We ran r2SCAN on monoclinic La₃Fe₂Si₄ (C2/m) and found that its plasma frequency is 1.82 eV, its rms Fermi velocity is 2.57 ×10⁵ m/s, its resistivity times mean free path is 41.1 ×10⁻¹⁶ Ω m², its lowest plasma frequency is 1.19 eV, its highest plasma frequency is 2.55 eV and its resistivity times mean free path along best axis is 21.7 ×10⁻¹⁶ Ω m².

When tetragonal Fe₆GaGe (P4/mmm) is calculated with r2SCAN, the plasma frequency is 4.25 eV, the rms Fermi velocity is 4.27 ×10⁵ m/s, the resistivity times mean free path is 12.8 ×10⁻¹⁶ Ω m², the lowest plasma frequency is 4.17 eV, the highest plasma frequency is 4.29 eV and the resistivity times mean free path along best axis is 12.4 ×10⁻¹⁶ Ω m².